{"compound": "bare p(2×2) buckled-dimer (100) surface of silicon modified by adding 8.5 chlorine atoms per square nanometer", "system": "recoil ejection of SiCl2 from the surface, SiCl2 recoiling as a unit along the outward normal, bound to the surface by 2 Si–Si bonds, its Si initially 3.57 Å below the uppermost atom, 1.18 nm² supercell at 0 K", "method": "r2SCAN meta-GGA", "remark": "Bader's method divides the host's own bonds unreliably", "net Bader charge of the kicked silicon atom prior to recoil [e]": 1.15, "mean Bader charge ⟨q_Si⟩ of its bonding partners before the recoil [e]": 0.07}